Relaxed structures from a DFT study of gaseous Cu(dmae)2; name: bis(2-dimethylaminoethoxo)copper

They can include metastable forms and fragments. An ion may have rearranged or come apart. Learned potentials proposed many of the starting structures.

The neutral form of Cu(dmae)2 (8 C, 1 Cu, 20 H, 2 N and 2 O atoms, doublet), relaxed in ωB97X-D3(BJ):
33
pbc="F F F"
Cu 0.014 -0.113 -0.025
O 1.809 0.066 0.496
C 2.601 0.626 -0.498
C 2.09 0.207 -1.879
N 0.626 0.398 -1.929
C -0.021 -0.42 -2.959
C 0.249 1.808 -2.091
H 3.657 0.295 -0.411
H 2.629 1.738 -0.438
H 2.277 -0.87 -2.01
H 2.587 0.749 -2.708
H 0.246 -1.475 -2.809
H -1.109 -0.319 -2.855
H 0.299 -0.11 -3.972
H 0.713 2.412 -1.3
H -0.843 1.89 -2.004
H 0.577 2.195 -3.074
O -1.796 -0.179 -0.521
C -2.645 -0.291 0.573
C -1.974 -1.107 1.681
N -0.599 -0.605 1.883
C 0.281 -1.594 2.512
C -0.567 0.654 2.637
H -2.943 0.703 0.977
H -3.592 -0.801 0.301
H -1.887 -2.151 1.343
H -2.542 -1.096 2.632
H 1.306 -1.199 2.517
H 0.271 -2.521 1.921
H -0.049 -1.822 3.543
H -0.923 0.505 3.673
H 0.467 1.027 2.648
H -1.207 1.401 2.146

The cation of Cu(dmae)2 (8 C, 1 Cu, 20 H, 2 N and 2 O atoms, charge +1, singlet), relaxed in ωB97X-D3(BJ):
33
pbc="F F F"
Cu -0.028 -0.143 0.012
O -0.118 -0.283 -1.77
C 1.154 -0.25 -2.384
C 2.102 -1.001 -1.477
N 1.867 -0.483 -0.089
C 2.32 -1.46 0.925
C 2.534 0.823 0.135
H 1.494 0.788 -2.557
H 1.087 -0.739 -3.37
H 1.838 -2.067 -1.471
H 3.169 -0.899 -1.736
H 1.783 -2.407 0.785
H 2.108 -1.065 1.925
H 3.402 -1.631 0.802
H 3.625 0.697 0.054
H 2.274 1.18 1.139
H 2.199 1.551 -0.616
O 0.057 -0.024 1.796
C -1.089 0.582 2.357
C -2.278 0.116 1.549
N -1.907 0.283 0.105
C -2.728 -0.593 -0.759
C -2.033 1.693 -0.339
H -1.183 0.262 3.409
H -1.006 1.685 2.358
H -3.218 0.654 1.755
H -2.439 -0.958 1.716
H -2.587 -1.639 -0.457
H -2.412 -0.468 -1.801
H -3.788 -0.318 -0.645
H -1.688 1.764 -1.378
H -3.087 2.006 -0.274
H -1.424 2.346 0.3

The anion of Cu(dmae)2 (8 C, 1 Cu, 20 H, 2 N and 2 O atoms, charge -1, singlet), relaxed in ωB97X-D3(BJ):
33
pbc="F F F"
Cu -0.92 0.091 -1.651
O 0.833 0.261 -2.233
C 1.858 0.057 -1.333
C 2.575 1.348 -0.901
N 1.784 2.374 -0.216
C 0.952 3.183 -1.096
C 1.015 1.848 0.898
H 2.661 -0.595 -1.769
H 1.534 -0.476 -0.409
H 3.017 1.822 -1.795
H 3.415 1.068 -0.231
H 0.097 2.628 -1.525
H 0.569 4.052 -0.531
H 1.562 3.561 -1.933
H 1.676 1.269 1.565
H 0.178 1.191 0.586
H 0.594 2.686 1.481
O -2.702 -0.016 -1.141
C -3.1 -1.05 -0.331
C -2.288 -1.215 0.965
N -0.864 -1.466 0.77
C -0.585 -2.672 0.019
C -0.143 -1.441 2.021
H -4.154 -0.902 0.013
H -3.116 -2.04 -0.855
H -2.376 -0.278 1.539
H -2.748 -2.032 1.578
H 0.504 -2.782 -0.104
H -1.024 -2.603 -0.986
H -0.979 -3.589 0.52
H -0.445 -2.265 2.712
H 0.94 -1.53 1.836
H -0.321 -0.485 2.538

The neutral form of Cu(dmae) (4 C, 1 Cu, 10 H, 1 N and 1 O atoms, singlet), relaxed in ωB97X-D3(BJ):
17
pbc="F F F"
Cu -0.191 -2.044 -0.682
O -1.23 -1.181 -2.004
C -1.24 0.14 -1.587
C 0.035 0.566 -0.823
N 0.347 -0.319 0.337
C -0.595 -0.089 1.44
C 1.723 -0.112 0.793
H -1.308 0.841 -2.449
H -2.125 0.379 -0.948
H -0.037 1.618 -0.477
H 0.888 0.487 -1.515
H -0.527 0.951 1.811
H -1.622 -0.275 1.098
H -0.37 -0.776 2.268
H 1.943 -0.79 1.631
H 1.884 0.93 1.133
H 2.423 -0.326 -0.026

The cation of Cu(dmae) (4 C, 1 Cu, 10 H, 1 N and 1 O atoms, charge +1, doublet), relaxed in ωB97X-D3(BJ):
17
pbc="F F F"
Cu -0.631 1.314 -1.516
O -1.578 1.878 -0.099
C -1.237 1.156 1.067
C -0.79 -0.242 0.649
N 0.209 -0.134 -0.471
C 1.533 0.314 0.031
C 0.345 -1.43 -1.174
H -2.134 1.078 1.706
H -0.459 1.686 1.643
H -0.355 -0.815 1.485
H -1.654 -0.797 0.255
H 1.933 -0.429 0.741
H 2.231 0.414 -0.811
H 1.44 1.282 0.541
H -0.628 -1.74 -1.579
H 0.703 -2.202 -0.473
H 1.071 -1.332 -1.993

The anion of Cu(dmae) (4 C, 1 Cu, 10 H, 1 N and 1 O atoms, charge -1, doublet), relaxed in ωB97X-D3(BJ):
17
pbc="F F F"
Cu -0.99 -2.005 -1.159
O -0.274 -0.706 -2.422
C 0.267 0.439 -1.909
C -0.286 0.826 -0.525
N -0.204 -0.268 0.439
C -0.98 -0.014 1.633
C 1.158 -0.651 0.751
H 1.387 0.397 -1.828
H 0.075 1.333 -2.559
H -1.355 1.07 -0.641
H 0.235 1.737 -0.139
H -0.596 0.855 2.218
H -2.027 0.187 1.358
H -0.969 -0.904 2.281
H 1.146 -1.509 1.442
H 1.734 0.179 1.223
H 1.677 -0.966 -0.165
